Calculated properties

monoclinic zirconium oxide in P2₁/c, Ir(Zr) defect, charge -2, spin 1/2, about C1 symmetry, nucleus: Zr with 7 O at 2.05 to 2.22 Å, 3.58 Å from the atom with the most spin / r²SCAN on HSE06 geometries (remark: not checked against measurements; this charge is never the stable one) / ⁹¹Zr quadrupole coupling constant CQ: -20.1 MHz
product complex for the gas-phase ligand-exchange reaction GaF₃ + SiCl₄ → GaClF₂ + SiCl₃F, multiplicity: singlet / ωB97X-D3(BJ) / ΔS(298 K, 1 bar) relative to separated reactants: -130.3 J/(mol K) / overall charge on the first reactant's atoms by Hirshfeld (stockholder) partitioning: -0.12 e
α-quartz germanium oxide in P3₁21, F(O)-Y(Ge) complex, charge 0, atom: O with 1 Ge at 1.71 Å and 1 Y at 2.08 Å, 2.1 Å from the defect / PBEsol ΔSCF on r²SCAN geometries (remark: such values missed their lab check) / binding-energy shift of the O 1s photoemission peak from its position in the defect-free material: -1.49 eV
B impurity in a Σ3(110) twist boundary of BCC W, interstitial segregant, 1.17 atoms/nm² of boundary / PBEsol with spin–orbit coupling + Landauer transport (remark: the same calculation in r2SCAN missed its lab check on pure metals' clean boundaries; the functionals differ widely on the added resistance; may not be converged) / ΔγGB (specific resistance change from the clean GB): -0.14 fΩ m² / specific resistance: 1.50 fΩ m² / R̄: 52.9 % / ballistic Landauer conductance per unit area: 0.3529 ×10¹⁵ S/m²
an O vacancy with added N near the interface of orthorhombic HfO2(100) on amorphous SiO2, 0.7 Å into the orthorhombic HfO2 from interface 1 / HSE06 (remark: one site in one model; this method missed its lab check) / isotropic 14N hyperfine parameter at the most spin-polarized atom in charge state 0: 21.8 MHz
diamond (carbon), Mg(C)-N(C) complex, global-minimum configuration found for each charge state / HSE06 / algebraically smallest eigenvalue of Pij, the elastic dipole tensor, in the +1 charge state with EF at the valence-band edge (positive if the crystal expands): 25.6 eV / second-largest principal value of the elastic dipole tensor Pij at q = +1 with the Fermi level at the valence band edge (positive sign for expansion): 25.6 eV / largest principal value of the elastic dipole tensor in charge state +1 with the Fermi level at the VBM (positive for lattice expansion): 34.9 eV
amorphous Ga2O3, O atom (bonded to 4 Ga; 3.72 Å from the defect) at interstitial H (charge +1; as a hydroxyl; nearest metals Ga at 2.5 Å, Ga at 2.5 Å, Ga at 2.6 Å, Ga at 2.8 Å and Ga at 2.8 Å) / LAK on r²SCAN geometries (remark: such values missed their lab check; a learned potential made the glass) / C_Q (e²qQ/h) of ¹⁷O: -3.10 MHz
LiNbO3-type lithium metatantalate, Sn(Ta) defect / HSE06 (remark: the host's gap is unsure; not checked against measurements) / (+1/-1) transition level above the valence band: 1.11 eV / (+1/-1) transition level below the conduction band: 4.32 eV
one Sr adatom on free-standing monolayer 1H-MoS₂ with one Mo replaced by Re / HSE06+rVV10 on r²SCAN+rVV10 geometries (remark: the same calculation in r2SCAN+rVV10 missed its lab check) / Eb at the lowest-energy site, relative to the free atom (positive = bound): 2.14 eV / saddle-point energy for passing through, measured from the free-atom limit: 5.19 eV / ΔE_min (ref. adatom on pristine sheet): -0.56 eV / ETS for penetration vs. adatom on the pristine sheet: 6.77 eV
In-Ga-Zn oxide (amorphous, 1:2:1 metal atomic ratio), Zn atom (neighbours O at 1.92, 1.95 and 2.02 Å; H at 1.80 and 1.89 Å; nearest metal Ga at 3.11 Å; 1.79 Å from the defect) at an O vacancy holding two H (charge 0; as two H on metals; the missing O was bonded to 1 In, 1 Ga and 1 Zn; nearest metals Zn at 1.8 Å, Ga at 2.1 Å, In at 2.6 Å, Ga at 3.1 Å and Ga at 3.2 Å) / r2SCAN (remark: such values missed their lab check; a learned potential made the glass) / C_Q(⁶⁷Zn): 10.7 MHz / quadrupolar asymmetry parameter ηQ: 0.51
amorphous In-Zn-O with In:Zn = 1:2, In atom (bonded to 5 O; 3.86 Å from the defect) at an O vacancy with one H 2.6 Å away (charge -1; as H on metal; the missing O was bonded to 2 In and 1 Zn; the metals nearest to the vacant site are Zn at 1.7 Å, In at 1.7 Å, In at 1.9 Å, In at 3.2 Å and Zn at 3.7 Å) / r2SCAN (remark: not checked against measurements; a learned potential made the glass; metals trap two of the electrons, and in HSE06 such forms are almost never as stable as charge +1; without the cell's charged background, about 0.2 eV higher per unit of positive charge; with the core hole its sign may differ) / In 1s binding energy shift in the initial-state approximation, relative to the In mean in the pristine film: 0.17 eV / defect-induced initial-state shift in the In 1s binding energy of the same atom: -0.04 eV
In-Ga-Zn oxide (amorphous, 2:1:3 metal atomic ratio), In atom (neighbours O at 2.09, 2.14, 2.18, 2.23 and 2.24 Å; nearest metal Zn at 2.96 Å; 5.12 Å from the defect) at an O vacancy with one H 3.5 Å away (charge 0; as H on metal; the missing O was bonded to 1 Ga and 3 Zn; the metals nearest to the vacant site are Zn at 1.6 Å, Zn at 2.0 Å, Zn at 2.0 Å, Zn at 2.2 Å and Zn at 3.2 Å) / LAK on r²SCAN geometries (remark: not checked against measurements; a learned potential made the glass; the isotropic part lacks core polarization; this form is never the stable one in HSE06) / ¹¹⁵In isotropic hyperfine coupling constant: 85.0 MHz / weakest principal hyperfine coupling to the indium-115 nucleus: 83.0 MHz / intermediate-magnitude principal value of the ¹¹⁵In hyperfine tensor: 83.0 MHz / principal value of A(¹¹⁵In) with the largest magnitude: 88.0 MHz
the aqueous cleavage of the Si-H bond of Si(SiH3)F2-H (a cluster model of silicon) by OH⁻ with N(CH3)4⁺, 3 further explicit waters, etchant at 1 mol/L, its parts already together, associative path / ωB97M-V/SMD//B3LYP-D4 (remark: this method missed its lab check; another path, with a much lower barrier, may be taken instead) / free energy of activation ΔG_act (25 °C, max. rise from reactants or any prior minimum): 66.0 kJ/mol / lg(k/s⁻¹) per bond from Eyring theory at 25 °C and c(preassociated etchant) = 1 mol/L: 1.2
pre-reaction complex of the gas-phase protolysis Mo(CH₃O)₂Cl₂ + CH₃OH → Mo(CH₃O)₃Cl + HCl, 2S+1 = 3 / PBE0-D3(BJ)//ωB97X-D3(BJ) (remark: not checked against measurements) / relative enthalpy at 298 K (vs. separated reactants): -85.0 kJ/mol
O_i in the interfacial region of SiO₂ on Si(111), 5.6 Å inside a-SiO₂ from interface 2, Si coordination number 2 (q = 0) and 2 (q = -2) / HISS (remark: one site in one model; the defect moves or rebonds away from this site; its depth differs with its charge; the same calculation in HSE06 missed its lab check) / effective Hubbard correlation energy U of the defect at charge -1: -0.29 eV
solid Co(tBu-amd)2, molecular crystal, space group Aea2, 2 formula units per primitive cell / PBE0-D4//rev-vdW-DF2 (remark: the same calculation in rev-vdW-DF2 missed its lab check on differences between like compounds; melting and decomposition are ignored; this method overstates metal-organics' vapor pressures, on average over tenfold; a very soft mode may overstate the entropy and pressure) / log10(p_vap/Pa) at 50 °C: 3.8 / log10(p_vap/Pa) at 100 °C: 5.9 / log10(p_vap/Pa) at 150 °C: 7.5